{"compound": "initially bare Ge(100), with buckled dimers (p(2×2)), after adsorbing 9.4 Br per nm²", "system": "reaction Br(g) → Br(surface), 1.28 nm² cell", "method": "RPBE//r2SCAN+rVV10", "remark": "r2SCAN+rVV10 missed its lab check on metals; a rebuilt layer, which a real surface needn't reach", "mean differential reaction energy over the range from zero to this coverage [eV]": -2.17}
{"compound": "H-terminated Si0.5Ge0.5(100)-(2×1) (one H per dimer atom)", "system": "reaction Ge-H* + SiH2Cl2 → Ge-SiH2Cl* + HCl, cell footprint 1.22 nm²", "method": "HSE06-D3(BJ)//r2SCAN+rVV10", "remark": "r2SCAN+rVV10 missed its lab check on barriers; one random arrangement of the alloy", "activation barrier from the adsorbed state [eV]": 1.71, "TS energy relative to separated reactants [eV]": 1.26}
{"compound": "interstitial F in a heterostructure of monoclinic HfO2(010) between TiN(001) electrodes carrying 7.5 extra O per square nanometre", "system": "at interface 1, 0.6 Å away from the last atomic plane of the electrode, 9.4×10¹³ cm⁻²", "method": "r²SCAN", "remark": "one site in one model; includes a wider rearrangement of the stack; only its sign was checked against measurements", "ΔΦe, positive for increasing effective work function [eV]": 0.16}
{"compound": "initially bare TiN(100), then modified (N replaced by O: 1.4 per nm²)", "system": "recoil ejection of TiO from the surface, kick along the outward normal to the group TiO as a whole with ligands that it shared with its neighbours, which has 4 Ti-N and 4 O-Ti bonds to the surface and whose Ti lies 0.20 Å below the highest atom, 0.71 nm² cell at 0 K", "method": "r²SCAN", "mean length of its Ti-N bonds to the surface (before the kick) [Å]": 2.06, "mean length of its O-Ti bonds to the surface (before the kick) [Å]": 2.21, "Ti-O bond length within the group (before the kick) [Å]": 2.22, "group Bader charge q_Bader before recoil [e]": 0.34, "QTAIM charge of the kicked Ti atom prior to the kick [e]": 1.76, "pre-recoil average Bader net charge of the nitrogen atoms bonded to it [e]": -1.75}